DFT results

Compound & Symmetry & Theory & Remark & Result \\
\hline
IrGe$_{4}$(0001)/HgCdO$_{2}$(100) interface & - & r2SCAN+rVV10 & this method failed a lab check: work of separation & work of interfacial separation 1.35 J m⁻² \\
Rb5AuBr4 & I4/mmm & r2SCAN+rVV10 & - & V$_{zz}$(Au) 0.03 ×10²¹ V/m²; electric field gradient asymmetry η at the gold nucleus 0.00; Au quadrupolar coupling magnitude 0.396 MHz; frequency of the uppermost Au NQR line 0.198 MHz \\